{"formula": "FrP5", "sg": "#26", "xc": "r2SCAN+rVV10", "average atomic basin volume of francium from Bader analysis [Å^3]": 42.9, "average atomic basin volume of phosphorus from Bader analysis [Å^3]": 24.3}
{"formula": "Hf2GaSi", "sg": "#11", "xc": "r2SCAN", "average atomic basin volume of hafnium from Bader analysis [Å^3]": 15.3, "average atomic basin volume of gallium from Bader analysis [Å^3]": 19.4, "average atomic basin volume of silicon from Bader analysis [Å^3]": 20.8}
{"formula": "Mn2VTe4", "sg": "#12", "xc": "r2SCAN", "average atomic basin volume of manganese from Bader analysis [Å^3]": 13.4, "average atomic basin volume of vanadium from Bader analysis [Å^3]": 12.5, "average atomic basin volume of tellurium from Bader analysis [Å^3]": 34.8}
{"formula": "RbLiTeO3·2H2O", "sg": "#1", "xc": "r2SCAN", "average atomic basin volume of rubidium from Bader analysis [Å^3]": 28.0, "average atomic basin volume of lithium from Bader analysis [Å^3]": 3.1, "average atomic basin volume of hydrogen from Bader analysis [Å^3]": 1.7, "average atomic basin volume of tellurium from Bader analysis [Å^3]": 23.4, "average atomic basin volume of oxygen from Bader analysis [Å^3]": 19.1}